Simulation summary

Crystal, Space group, Theory, Result, lab value
LiBO2, "P2/c, monoclinic", r2SCAN+rVV10, ρ_calc 2.21 g cm⁻³; energy above the lowest-energy combination of other phases 68 meV atom⁻¹; E_coh per atom 5.94 eV/atom, "LiBO2 (phase not stated): density 2.18 g/cm³ (298 K, monoclinic)"
Sr2Mn2O5, "Pbam, orthorhombic", DFT-r2SCAN, ρ_calc 5.40 g cm⁻³; energy above the lowest-energy combination of other phases -26 meV atom⁻¹; E_coh per atom 5.32 eV/atom, -
ZrAs, "Fm-3m, cubic", DFT-PBE, ρ_calc 6.75 g cm⁻³; energy above the lowest-energy combination of other phases 68 meV atom⁻¹; E_coh per atom 5.68 eV/atom; density of states at the Fermi level 0.53 per eV per atom, -
Cs4AsI, P4/mmm, r2SCAN+rVV10, ρ_calc 3.65 g cm⁻³; E_coh per atom 2.15 eV/atom; density of states at the Fermi level 0.048 per eV per atom, -
RbOH·H2O, "Cmc21, orthorhombic", DFT-r2SCAN, ρ_calc 2.91 g cm⁻³; E_coh per atom 3.53 eV/atom, -
PbBiO2F, "P4/nmm, tetragonal", DFT-r2SCAN, ρ_calc 8.43 g cm⁻³; energy above the lowest-energy combination of other phases 73 meV atom⁻¹; E_coh per atom 3.90 eV/atom, -
natisite-type Li2TiGeO5, -, DFT-r2SCAN, ρ_calc 3.69 g cm⁻³; energy above the lowest-energy combination of other phases 1 meV atom⁻¹; E_coh per atom 5.41 eV/atom, -
Na3OCl, "R-3, rhombohedral", DFT-r2SCAN, ρ_calc 2.02 g cm⁻³; E_coh per atom 3.08 eV/atom, -